Simulation summary

crystal & space group & system & theory & remark & energy of substitution [eV] \\
\hline
LiMg$_{2}$Pt & R$\bar{3}$m & indium-for-lithium substitution (InLi), +2% (111) epitaxial strain, dopant fraction 1/8 & MACE-MPA-0 (machine-learned potential) & - & 0.51 \\
HfPtS$_{2}$Se$_{2}$ & Pm & antimony-for-selenium substitution (SbSe) (next to 2 Hf and 1 Pt), 1 out of 8 & PBE & doubtful: it includes the strain energy of another functional's geometry & 1.39 \\
PdTeSe & P3m1 & S substituting for Se, 1 in 9 & LDA & - & 0.00 \\
CaMnSi & P4/nmm & germanium-for-silicon substitution (GeSi), 1 out of 8 & LDA & doubtful: it includes the strain energy of another functional's geometry & 0.06 \\
Al2PAs & R3m & Mg substituting for Al (next to 3 As and 1 P), 1 in 14 & PBE & doubtful: it includes the strain energy of another functional's geometry & 1.06 \\
AgMgSb & I$\bar{4}$m2 & selenium-for-antimony substitution (SeSb), +1.2% (001) epitaxial strain, dopant fraction 1/8 & PBEsol & - & -0.01 \\
wurtzite AlN & P63mc & O substituting for N, 1 in 24 & MACE-MPA-0+D3(BJ) (machine-learned potential) & - & -1.91 \\
ordered Cd$_{0.75}$Hg$_{0.25}$Se & P3m1 & gold-for-cadmium substitution (AuCd) (site 1 of 3), 1 out of 12 & PBEsol & - & 1.92 \\
Al$_{10}$NbTi & P312 & tin-for-aluminum substitution (SnAl) (site 2 of 5), 1 out of 30 & MACE-MPA-0 (machine-learned potential) & - & 0.85 \\
TiHf2C2N & I4mm & Mo substituting for Hf (next to 2 C and 4 N), 1 in 10 & PET-OMAD-S (machine-learned potential) & - & 2.89 \\
ordered Ge$_{0.25}$Si$_{0.75}$O$_{2}$ & C2/m & nitrogen-for-oxygen substitution (NO) (site 1 of 3), 1 out of 24 & PBEsol & - & 4.50 \\
Hf4TiC2N3 & Cm & Bi substituting for Hf (site 2 of 4), 1 in 12 & PBEsol & - & 8.12 \\
H$_{2}$KO$_{3}$PTe & Cm & germanium-for-phosphorus substitution (GeP), 1 out of 4 & PBEsol & - & 1.52 \\
As$_{3}$Hf$_{2}$Si & P$\bar{4}$m2 & lead-for-arsenic substitution (PbAs) (8-fold site), 1 out of 12 & r2SCAN & - & 2.28 \\
6H-SeZn & - & aluminum-for-zinc substitution (AlZn) (site 1 of 3), 1 out of 18 & PET-OMat-S (machine-learned potential) & - & 0.42 \\
C54 Si$_{2}$Ti & - & hafnium-for-titanium substitution (HfTi), 1 out of 12 & PET-OMAD-S (machine-learned potential) & - & 0.41 \\